Simulation summary

Calculations on W(ads) on tetragonal WSi₂(112), Si-terminated with optB88-vdW//rev-vdW-DF2 (remark: the same calculation in rev-vdW-DF2 missed its lab check) yield a formation energy relative to W(s) of 1.44 eV.

With r2SCAN-D4//ωB97X-D3(BJ), we obtain for Cl⁻ formation from gaseous NbFCl₃ by electron-induced ion-pair dissociation, leaving NbFCl₂⁺ (remark: not checked against measurements) a thermodynamic threshold energy at 0 K of 8.66 eV.